Computed values

Formula	Space group	Functional	Remark	Energy of mixing from La2Ni2O5 and La2Co2O5 in the C2/c structure [meV/atom]
La4CoNi3O10	P-1, no. 2	HSE	doubtful: the cells may be in different spin or electronic states, so their differences needn't come from the stated change	4.355
La2CoNiO5	P-1, no. 2	MACE-MPA-0 (machine-learned potential)	-	-4.429